{"formula": "Pd2CoFe2", "sg": "I4mm, tetragonal", "xc": "EAM (force field)", "lowest optical phonon at the zone centre (negative if imaginary) [cm⁻¹]": 113.5}